DFT results

With HSE06, we obtain for Ca2BeAsP (Cmc2_1) an atomic volume of 22.1 Å³ per atom.
With r2SCAN, for the best-conducting or the mean polarisation, we obtain for NiAs-type IrSn a ħω_p of the lowest plasmon (most conductive polarisation or polarisation average) of 16.34 eV.
With r2SCAN+rVV10 with independent particles and HSE06's gap, where absorption reaches 1 per μm, we obtain for NaCuCO3 (Ibca) (remark: by direct transitions alone, 0.06 eV above the indirect gap) an absorption onset (α = 1 μm⁻¹) of 3.89 eV.
With r2SCAN+D4, we obtain for Hg4As2BrCl (Pmma) a net spin moment of 0.00 μB per atom.